DFT results

Formula & Space group & System & Functional & Directionally averaged tensile surface stress [N/m] \\
\hline
tetragonal Pd$_5$AuGe & P4/mmm & (112)-oriented surface, top layer 2 Pd, then PdAuGe & r2SCAN meta-GGA & 2.1 \\
hexagonal Tb$_6$FeSb$_2$ & P$\bar{6}$2m & (10$\bar{1}$0)-oriented surface, top layer Tb, then Sb & r2SCAN+rVV10 & 0.1 \\
orthorhombic TlPbI$_3$ & Cmcm & (001)-oriented surface, top layer half a plane of TlI, then I & r2SCAN+rVV10 & -0.1 \\
layered perovskite Sr2RuO4 & I4/mmm & (101) surface, ending in half a plane of O over Sr & r2SCAN meta-GGA & 0.3 \\